1. CaPtSb [Pnma]: r²SCAN reflection dip wavelength λ_dip 600 nm, reflectivity at the dip wavelength 34 %
2. Sr2Ni4SnAs3 [P-4m2]: r²SCAN reflection dip wavelength λ_dip 470 nm, reflectivity at the dip wavelength 26 %
3. BaPtAuAs2 [P4/nmm]: r²SCAN reflection dip wavelength λ_dip 610 nm, reflectivity at the dip wavelength 40 %
4. Y3Mg3Pd2Pt [P-62m]: r²SCAN reflection dip wavelength λ_dip 400 nm, reflectivity at the dip wavelength 38 %
5. CuGaTe2 [R3m]: r2SCAN+rVV10 reflection dip wavelength λ_dip 650 nm, reflectivity at the dip wavelength 29 %
6. La4NiAg3 [P4/mmm]: r²SCAN reflection dip wavelength λ_dip 580 nm, reflectivity at the dip wavelength 50 %
7. CuSeS [P213]: r²SCAN reflection dip wavelength λ_dip 660 nm, reflectivity at the dip wavelength 9 %
8. La2Ir5P3 [Ibam]: r²SCAN reflection dip wavelength λ_dip 440 nm, reflectivity at the dip wavelength 39 %
9. Y6ScTe8 [Fm-3m]: r2SCAN+rVV10 reflection dip wavelength λ_dip 600 nm, reflectivity at the dip wavelength 12 %
10. Zn2GaSn [I-42d]: r²SCAN reflection dip wavelength λ_dip 700 nm, reflectivity at the dip wavelength 65 %
11. TiCoRuGa [F-43m]: r²SCAN reflection dip wavelength λ_dip 520 nm, reflectivity at the dip wavelength 48 %
12. La4Pd3Cu [Pmm2]: r²SCAN reflection dip wavelength λ_dip 450 nm, reflectivity at the dip wavelength 40 %
13. CaMn3Ge2 [P63/mmc]: r²SCAN reflection dip wavelength λ_dip 410 nm, reflectivity at the dip wavelength 35 %
14. ZnSc2Te4 spinel: r2SCAN+rVV10 reflection dip wavelength λ_dip 400 nm, reflectivity at the dip wavelength 28 %
15. YPt2ZnAl [I-4m2]: r²SCAN reflection dip wavelength λ_dip 460 nm, reflectivity at the dip wavelength 38 %
16. Y2ScRhGa3Sn2 [Amm2]: r²SCAN reflection dip wavelength λ_dip 440 nm, reflectivity at the dip wavelength 50 %